Computed values

r2SCAN gives PbHg2STe2 (Imm2) a formation energy of -0.21 eV per atom.
PBEsol predicts that VLaGeN (P4/nmm) has a formation energy of -0.83 eV per atom.
r2SCAN gives CoSc (Cmcm) a formation energy of -0.12 eV per atom.
r2SCAN predicts that TiMo2S6 (P-31m) (remark: doubtful: it includes the strain energy of another functional's geometry) has a formation energy of -0.94 eV per atom.
SevenNet-0 (machine-learned potential) predicts that Ag2Nb2SeS5 (Cm) has a formation energy of -0.57 eV per atom.
r2SCAN predicts that CrAgLiO4 (I-4) has a formation energy of -1.59 eV per atom.
r2SCAN-L gives OsBaF6 (R-3) (remark: doubtful: it includes the strain energy of another functional's geometry) a formation energy of -2.68 eV per atom.
r2SCAN+rVV10 gives MnS6F2 (C2/m) (spins ferromagnetic) a formation energy of -0.87 eV per atom.